Calculated properties

CoMn3 in Fm-3m
functional: MEAM (force field)
Voigt–Reuss–Hill shear modulus: 36.18 GPa
aggregate Young's modulus Y (VRH): 100.8 GPa
elastic stiffness c11: 166.4 GPa
elastic stiffness c12: 150.8 GPa
elastic stiffness c44: 86.82 GPa
Poisson's ratio (Voigt–Reuss–Hill average): 0.392